formula, space group, case, functional, remark, isotropic ¹⁷O hyperfine constant A_iso [MHz], "axial component of the ¹⁷O hyperfine tensor, (A∥ − A_iso)/2 [MHz]", nuclear quadrupole coupling constant of ¹⁷O [MHz], Voronoi spin population of the atom [electrons]
alpha-quartz SiO2, P3221, "interstitial Si, charge +3, spin 1/2, about C1 symmetry, nucleus: O with 3 Si at 1.71 to 1.77 Å, 1.77 Å from the atom with the most spin", DD-PBE0 on HSE06 geometries, this charge is never the stable one, -78.1, -10.4, 6.00, 0.067